{"compound": "4H-CdI2", "space_group": "P63mc", "system": "2D sheet, 3 ML", "method": "PBE+D3(BJ)", "conduction-band effective mass [m0]": 0.44}